| formula | system | theory | mean antimony–amine nitrogen bond length [Å] | average Sb–OH bond length [Å] | number of H-bonds donated by the solute to the outer waters | number of H-bonds accepted by the solute from the outer waters |
|---|---|---|---|---|---|---|
| aqueous [Sb(C2H4NO2)(OH)5]⁻ ion | octahedral, singlet, ligand bound by 1 amine N; ligand, in any protonation state: glycinate | B3LYP-D4/C-PCM with 12 explicit outer waters | 2.217 | 2.008 | 6 | 8 |